First-principles data

Compound, System, Theory, Remark, Hf 4f chemical shift relative to the same atom in the absence of the defect [eV]
monoclinic HfO2(001)/amorphous SiO2 stack, Hf atom (bonded to 6 O at 2.00 to 2.18 Å; 2.3 Å from the defect's centre; 1.1 Å into the monoclinic HfO2 from the interface) at an O vacancy (charge +2; 0.6 Å into the amorphous SiO2 from the interface) in a stack, r²SCAN ΔSCF on HSE06 geometries, atoms' shifts narrowly missed their lab check; one small model of the interface; atoms move off their sites; the frozen core made Hf's shifts 21% too large in test molecules, 0.75